Calculated properties

Within DD-PBE0 on HSE06 geometries, the B_{Mg} defect in rock-salt MgO (charge 0, spin 1/2, about C3v symmetry, nucleus: Mg with 6 O at 2.05 to 2.38 Å, 3.89 Å from the atom with the most spin, mean of 3 alike) (remark: the isotropic part lacks core polarization) is found to have an isotropic hyperfine constant a(²⁵Mg) of -2.26 MHz and a magnesium-25 anisotropic HFCC b defined by A∥ = a_iso + 2b of -0.17 MHz.